DFT results

1. MnNi7As2Te2 [No. 139]: DFT (r2SCAN) average Bader charge of Mn 0.70 e, average Bader charge of Ni -0.06 e, average Bader charge of As -0.13 e, average Bader charge of Te -0.01 e
2. LaCu4Zn8 [I4/mmm]: DFT (r2SCAN) average Bader charge of La 1.40 e, average Bader charge of Cu -0.29 e, average Bader charge of Zn -0.03 e
3. MgZrSb [No. 139]: DFT (r2SCAN) average Bader charge of Mg 1.51 e, average Bader charge of Zr 0.54 e, average Bader charge of Sb -2.05 e
4. Ce6Os2Pb [No. 12]: DFT (r2SCAN) average Bader charge of Ce 0.82 e, average Bader charge of Os -1.65 e, average Bader charge of Pb -1.63 e
5. Sr3Pt3Ge [C2/m]: DFT (r2SCAN) average Bader charge of Sr 1.35 e, average Bader charge of Pt -1.40 e, average Bader charge of Ge 0.15 e
6. TiSnS2 [No. 156]: r²SCAN+rVV10 average Bader charge of Ti 1.76 e, average Bader charge of Sn 0.43 e, average Bader charge of S -1.09 e
7. CsTlPdCl4 [No. 47]: r²SCAN+rVV10 average Bader charge of Cs 0.87 e, average Bader charge of Tl 0.76 e, average Bader charge of Pd 0.65 e, average Bader charge of Cl -0.57 e
8. BaAuGe [No. 187]: DFT (r2SCAN) average Bader charge of Ba 1.33 e, average Bader charge of Au -0.93 e, average Bader charge of Ge -0.39 e
9. Sc4PTe2S [P2/m]: DFT (r2SCAN) average Bader charge of Sc 1.60 e, average Bader charge of P -2.08 e, average Bader charge of Te -1.31 e, average Bader charge of S -1.68 e
10. Rb2AgPu3O12 [No. 166]: r²SCAN+U average Bader charge of Rb 0.93 e, average Bader charge of Ag 0.83 e, average Bader charge of Pu 2.79 e, average Bader charge of O -0.92 e
11. LaMnFeP2 [I-4m2]: DFT (r2SCAN) average Bader charge of La 1.56 e, average Bader charge of Mn 0.70 e, average Bader charge of Fe 0.41 e, average Bader charge of P -1.34 e
12. Hf2Ti3P2 [No. 12]: DFT (r2SCAN) average Bader charge of Hf 0.96 e, average Bader charge of Ti 0.77 e, average Bader charge of P -2.11 e
13. La2Pd4AuGe3 [No. 115]: DFT (r2SCAN) average Bader charge of La 1.66 e, average Bader charge of Pd -0.65 e, average Bader charge of Au -0.59 e, average Bader charge of Ge -0.05 e
14. Y3Te2Se [No. 12]: r²SCAN+rVV10 average Bader charge of Y 1.62 e, average Bader charge of Te -1.52 e, average Bader charge of Se -1.84 e
15. Pd7S4 [No. 18]: DFT (r2SCAN) average Bader charge of Pd 0.23 e, average Bader charge of S -0.40 e
16. PdCrGeO6 [No. 102]: DFT (r2SCAN) average Bader charge of Pd 1.60 e, average Bader charge of Cr 2.11 e, average Bader charge of Ge 2.57 e, average Bader charge of O -1.05 e
17. Ag2BiS3 [No. 2]: DFT (r2SCAN) average Bader charge of Ag 0.52 e, average Bader charge of Bi 1.31 e, average Bader charge of S -0.78 e
18. HfPt2Au [No. 123]: DFT (r2SCAN) average Bader charge of Hf 1.99 e, average Bader charge of Pt -0.85 e, average Bader charge of Au -0.29 e
19. K2TcCl6 [No. 225]: r²SCAN+rVV10 average Bader charge of K 0.89 e, average Bader charge of Tc 1.72 e, average Bader charge of Cl -0.58 e
20. V3Mo [No. 225]: DFT (r2SCAN) average Bader charge of V 0.37 e, average Bader charge of Mo -1.12 e
21. Ti4CrSi3 [No. 140]: DFT (r2SCAN) average Bader charge of Ti 1.16 e, average Bader charge of Cr 0.29 e, average Bader charge of Si -1.64 e
22. Sm-211 (BaSm2CuO5): r²SCAN+U average Bader charge of Ba 1.55 e, average Bader charge of Sm 2.13 e, average Bader charge of Cu 1.07 e, average Bader charge of O -1.38 e
23. Ta2Al3 [No. 12]: DFT (r2SCAN) average Bader charge of Ta -0.51 e, average Bader charge of Al 0.34 e
24. BaZnIn2Al [No. 119]: DFT (r2SCAN) average Bader charge of Ba 1.22 e, average Bader charge of Zn -0.21 e, average Bader charge of In -0.73 e, average Bader charge of Al 0.46 e